* NbZrSr2O6 (Fm-3m, cubic): PBEsol density of states within about 0.2 eV of the Fermi energy 0.202 states/eV per atom
* Al2Au2C3 (R3m, rhombohedral): LDA density of states within about 0.2 eV of the Fermi energy 0.411 states/eV per atom
* ScHf3P2 (P-4m2, tetragonal), lattice fixed to that of Hf3ScAs2: r²SCAN density of states within about 0.2 eV of the Fermi energy 0.673 states/eV per atom
* LuLaN2 (P4/mmm, tetragonal): LDA (remark: doubtful: the average over energy may be far from the value at the Fermi level itself, and can even change the other way) density of states within about 0.2 eV of the Fermi energy 0.135 states/eV per atom
* VTa2SiC4 (P3m1, trigonal), lattice fixed to that of Ta2NbSiC4: PBEsol density of states within about 0.2 eV of the Fermi energy 0.568 states/eV per atom
* Mo2Re4NbTa (P-4m2, tetragonal): OFR2 density of states within about 0.2 eV of the Fermi energy 0.826 states/eV per atom
* In2Au2Sb (P3m1, trigonal): PBEsol density of states within about 0.2 eV of the Fermi energy 0.402 states/eV per atom
* CuCaOSe (P4/nmm, tetragonal): r²SCAN density of states within about 0.2 eV of the Fermi energy 0.871 states/eV per atom
* MgAuP (P63/mmc): SCAN density of states within about 0.2 eV of the Fermi energy 0.186 states/eV per atom
* Cu5Ni3 (P4mm, tetragonal), [110] axis strained by +2%, remaining dimensions unchanged: vdW-DF-cx density of states within about 0.2 eV of the Fermi energy 0.957 states/eV per atom
* Sn3Mg4 (Immm, orthorhombic): optB88-vdW density of states within about 0.2 eV of the Fermi energy 0.407 states/eV per atom
* Ru2Si (P6_3/mmc, hexagonal): WC density of states within about 0.2 eV of the Fermi energy 1.333 states/eV per atom
* MoAs2 (Cmc2_1, orthorhombic), -2% (001) biaxial strain: AM05 density of states within about 0.2 eV of the Fermi energy 0.197 states/eV per atom
* In2Ge (Fm-3m, cubic): WC (remark: doubtful) density of states within about 0.2 eV of the Fermi energy 0.233 states/eV per atom
* Au2MnSc (P4/mmm, tetragonal): PBEsol+SOC (remark: not the ground state) density of states within about 0.2 eV of the Fermi energy 0.866 states/eV per atom, largest on-site spin moment 3.717 μB, max. abs. orbital moment on a single atom 0.011 μB
* Ag6Au2Sb (Immm, orthorhombic): HSE06 (remark: doubtful) density of states within about 0.2 eV of the Fermi energy 0.216 states/eV per atom
* Al2CoSi2 (C2/m, monoclinic): r²SCAN density of states within about 0.2 eV of the Fermi energy 0.269 states/eV per atom
* GaIn2P3 (Immm, orthorhombic): r²SCAN density of states within about 0.2 eV of the Fermi energy 0.514 states/eV per atom
* ZnCo2Sc2 (Immm, orthorhombic): SG4 density of states within about 0.2 eV of the Fermi energy 0.758 states/eV per atom
* HgSbAs (R3m, rhombohedral): PBEsol+D3(BJ) density of states within about 0.2 eV of the Fermi energy 0.246 states/eV per atom, average electron speed at the Fermi level 6.487 10⁵ m/s
* TiW2Al6 (C222), at 12 GPa: vdW-DF density of states within about 0.2 eV of the Fermi energy 0.775 states/eV per atom
* CuCo2Ca2O5 (Amm2, orthorhombic): r²SCAN (remark: doubtful) density of states within about 0.2 eV of the Fermi energy 0.241 states/eV per atom, spin polarisation of the electronic states near the Fermi level -48.58 %
* AgCu (P4/mmm), +2% uniaxial strain along [100], other dimensions held: BEEF-vdW density of states within about 0.2 eV of the Fermi energy 0.300 states/eV per atom, strain energy 2.499 meV/atom, longitudinal stress in uniaxial tension (+) or compression (−) 2.643 GPa
* Sc4SbS3 (Pmm2): PBEsol density of states within about 0.2 eV of the Fermi energy 0.526 states/eV per atom, Hill shear modulus 56.57 GPa, Young's modulus E in the Hill approximation 141.0 GPa, Voigt-Reuss-Hill Poisson ratio ν_VRH 0.246, longitudinal wave speed cL in a polycrystal 6.276 km/s, polycrystalline transverse sound velocity 3.640 km/s